First-principles data

When a Zn atom (bonded to 5 O; to 4 O without the defect; 3.57 Å from the defect) at an O vacancy (charge +2; the missing O was bonded to 1 Ga and 2 Zn; nearest metals Ga at 1.8 Å, Zn at 2.1 Å, Zn at 2.5 Å, Zn at 3.2 Å and Zn at 3.6 Å) in amorphous Ga-Zn oxide (Ga:Zn = 1:5) is calculated with r²SCAN (remark: such values missed their lab check; a learned potential made the glass), the ⁶⁷Zn quadrupolar coupling constant C_Q is -23.5 MHz and the EFG asymmetry parameter η is 0.78.

When a Zn atom (bonded to 5 O; to 4 O without the defect; 3.57 Å from the defect) at an O vacancy (charge 0; the missing O was bonded to 1 In and 2 Zn; nearest metals Zn at 1.6 Å, Zn at 1.6 Å, In at 1.9 Å, Zn at 3.3 Å and Zn at 3.4 Å) in amorphous In-Zn mixed oxide with a molar In-to-Zn ratio of 1:2 is calculated with r²SCAN (remark: such values missed their lab check; a learned potential made the glass), the ⁶⁷Zn quadrupolar coupling constant C_Q is -21.9 MHz and the EFG asymmetry parameter η is 0.71.

When a Zn atom (neighbours O at 1.93, 1.94, 1.99 and 2.05 Å; nearest metal Zn at 2.68 Å; 2.5 Å from the defect) at interstitial H (charge +1; as a hydroxyl; nearest metals Ga at 2.4 Å, Zn at 2.5 Å, Ga at 2.6 Å, Ga at 3.0 Å and Ga at 3.1 Å) in amorphous Ga-Zn mixed oxide with a molar Ga-to-Zn ratio of 2:1 is calculated with LAK on r2SCAN geometries (remark: such values missed their lab check; a learned potential made the glass; the sign means little, as η is near 1), the ⁶⁷Zn quadrupolar coupling constant C_Q is -18.2 MHz and the EFG asymmetry parameter η is 0.91.

When a Zn atom (bonded to 4 O; 3.98 Å from the defect) at an O vacancy holding one H (charge +1; as H on metal; the missing O was bonded to 1 Ga and 3 Zn; nearest metals Zn at 1.9 Å, Zn at 1.9 Å, Ga at 2.0 Å, Zn at 2.4 Å and Zn at 3.7 Å) in amorphous Ga-Zn oxide (Ga:Zn = 1:1) is calculated with LAK on r2SCAN geometries (remark: such values missed their lab check; a learned potential made the glass), the ⁶⁷Zn quadrupolar coupling constant C_Q is 23.9 MHz.